Computed values

Task: estimate the HSE06 + SOC result for holes in Mg4CdTe5 (space group P3m1).
Answer: Seebeck coefficient at 600 K (doping 1e+18 per cm³) 459 μV/K, Seebeck coefficient at 600 K (doping 1e+19 per cm³) 267 μV/K, Seebeck coefficient at 600 K (doping 1e+20 per cm³) 123 μV/K and Seebeck coefficient at 600 K (doping 1e+21 per cm³) 52 μV/K

Task: estimate the HSE06 + SOC result for electrons in AgAuP3 (space group C2/m).
Answer: Seebeck coefficient at 600 K (doping 1e+18 per cm³) -432 μV/K, Seebeck coefficient at 600 K (doping 1e+19 per cm³) -245 μV/K and Seebeck coefficient at 600 K (doping 1e+20 per cm³) -91 μV/K

Task: estimate the r2SCAN + SOC result for positive charge carriers (holes) in cubic lanthanum gallium oxide.
Answer: Seebeck coefficient at 600 K (doping 1e+18 per cm³) 912 μV/K, Seebeck coefficient at 600 K (doping 1e+19 per cm³) 714 μV/K, Seebeck coefficient at 600 K (doping 1e+20 per cm³) 515 μV/K and Seebeck coefficient at 600 K (doping 1e+21 per cm³) 317 μV/K

Q: What does r2SCAN + SOC give for CB electrons in rhombohedral KLuS$_2$ (potassium lutetium sulfide) (space group R-3m)?
A: The Seebeck coefficient at 600 K (doping 1e+18 per cm³) is -626 μV/K, the Seebeck coefficient at 600 K (doping 1e+19 per cm³) is -428 μV/K, the Seebeck coefficient at 600 K (doping 1e+20 per cm³) is -236 μV/K and the Seebeck coefficient at 600 K (doping 1e+21 per cm³) is -83 μV/K.